r²SCAN molecular dynamics run on initially bare monoclinic HfO2(-111), then modified (added HBr: 0.8 per nm²), recoil ejection of Br from the surface, kick along the outward normal to the Br atom, which has 3 Br-Hf bonds to the surface and is outermost, 1.31 nm² cell at 0 K, one trajectory after a recoil of 5.594 eV finished: out-of-plane kinetic energy of the bromine atom at 14.8 fs = 5.07 eV, out-of-plane kinetic energy of the bromine atom at 29.8 fs = 4.31 eV, out-of-plane kinetic energy of the bromine atom at 44.8 fs = 3.71 eV, out-of-plane kinetic energy of the bromine atom at 62.8 fs = 3.18 eV, out-of-plane kinetic energy of the bromine atom at 80.8 fs = 2.80 eV
r²SCAN molecular dynamics run on HBr/Ge(100) at a coverage of 3.1 HBr per nm² (starting from the clean p(2×2) buckled-dimer surface), recoil ejection of Br from the surface, kick along the outward normal to the Br atom, which has 1 Br-Ge bond to the surface and is outermost, 1.28 nm² cell at 0 K, one trajectory after a recoil of 3.901 eV finished: out-of-plane kinetic energy of the bromine atom at 18.39 fs = 3.15 eV, out-of-plane kinetic energy of the bromine atom at 38.19 fs = 2.19 eV, out-of-plane kinetic energy of the bromine atom at 62.39 fs = 1.38 eV, out-of-plane kinetic energy of the bromine atom at 93.19 fs = 0.81 eV, out-of-plane kinetic energy of the bromine atom at 132.79 fs = 0.52 eV